DFT results

## AlSiSrZn₂ (#107), (100) surface plane, 10.6 Å film
HSE06 results
remark: doubtful: it includes the strain energy of another functional's geometry
specific surface energy: 0.93 J m⁻²

## K2VBr6 (Fm-3m), (111) surface, 17.6 Å film
BEEF-vdW results
remark: doubtful: it includes the strain energy of another functional's geometry
specific surface energy: 0.11 J m⁻²

## CdPb₄S₃Se₂ (#160), (112̄0) surface plane, 8.3 Å film
r²SCAN results
specific surface energy: 0.26 J m⁻²

## IO₅Sr₂ (#5), (100) surface plane, 13.6 Å film
SevenNet-0 (machine-learned potential) results
specific surface energy: 0.94 J m⁻²

## AlAsInP (#31), (100) surface plane, 8.2 Å film
r2SCAN+rVV10 results
remark: doubtful: it includes the strain energy of another functional's geometry
specific surface energy: 0.89 J m⁻²

## Cu₈Ni (#139), (001) surface plane, 5.3 Å film
AM05 results
remark: doubtful: it includes the strain energy of another functional's geometry
specific surface energy: 2.27 J m⁻²

## TaTiW₂ (#44), (010) surface plane, 6.8 Å film
WC results
remark: doubtful: it includes the strain energy of another functional's geometry
specific surface energy: 2.92 J m⁻²

## Nb5W4Mo (P4/mmm), (110) surface, 6.8 Å film
vdW-DF2 results
remark: doubtful: it includes the strain energy of another functional's geometry
specific surface energy: 2.28 J m⁻²

## post-perovskite calcium iridate, (110) surface plane, 6.0 Å film
PBEsol results
specific surface energy: 1.39 J m⁻²

## Ge₂Se₂SnTe (#36), (100) surface plane, 8.7 Å film
LDA results
remark: doubtful: it includes the strain energy of another functional's geometry
specific surface energy: 0.21 J m⁻²

## KHSe3 (P-1), (100) surface, 18.9 Å film
HSE06 results
remark: doubtful: it includes the strain energy of another functional's geometry
specific surface energy: 0.10 J m⁻²

## AgIn₄ (#139), (110) surface plane, 4.6 Å film
HSE06 results
remark: doubtful: it includes the strain energy of another functional's geometry
specific surface energy: 0.50 J m⁻²

## AgAu₄Nb (#123), (110) surface plane, 4.1 Å film
HSE06 results
remark: doubtful: it includes the strain energy of another functional's geometry
specific surface energy: 1.21 J m⁻²

## fluorite-type PtSn₂, (311) surface plane, 5.8 Å film
r²SCAN results
specific surface energy: 0.80 J m⁻²

## LaPdRuSi₂ (#119), (100) surface plane, 12.3 Å film
PBEsol results
specific surface energy: 1.75 J m⁻²

## Mn₃Ni₅Pt₂ (#47), (110) surface plane, 8.4 Å film
PBEsol results
specific surface energy: 2.06 J m⁻²

## cesium tetrabromogallate (#62), (100) surface plane, 12.2 Å film
PET-OMAD-S (machine-learned potential) results
specific surface energy: 0.06 J m⁻²

## AgAuBaGe₂ (#119), (100) surface plane, 9.1 Å film
r2SCAN+SOC results
specific surface energy: 0.78 J m⁻²

## Rh2O3(II)-type iron sesquioxide (#60), (100) surface plane, 3.4 Å film
LDA results
remark: doubtful: it includes the strain energy of another functional's geometry
specific surface energy: 0.89 J m⁻²
measured: Fe2O3 (R-3c): mean surface energy 1.357 J/m²

## Ag₃AuBa₃ (#12), (100) surface plane, 11.2 Å film
optB88-vdW results
remark: doubtful: it includes the strain energy of another functional's geometry
specific surface energy: 0.58 J m⁻²

## AlCo₆Ga₅ (#65), (010) surface plane, 12.0 Å film
N12 results
remark: doubtful: it includes the strain energy of another functional's geometry
specific surface energy: 1.81 J m⁻²

## ClF₂K (#166), (112̄0) surface plane, 10.8 Å film
PET-MAD-S 1.6+D3(BJ) (machine-learned potential) results
specific surface energy: 0.23 J m⁻²

## Ag₃Al₂Au₈ (#65), (010) surface plane, 7.5 Å film
HSE12 results
remark: doubtful: it includes the strain energy of another functional's geometry
specific surface energy: 1.09 J m⁻²

## Cd₂P₄SiSn (#82), (100) surface plane, 14.4 Å film
HISS results
remark: doubtful: it includes the strain energy of another functional's geometry
specific surface energy: 0.98 J m⁻²